Simulation summary

When Rb$_2$RuTe$_3$O$_{12}$ (R-3m) is calculated with DFT-r2SCAN, the heat of formation is -1.3 eV atom⁻¹.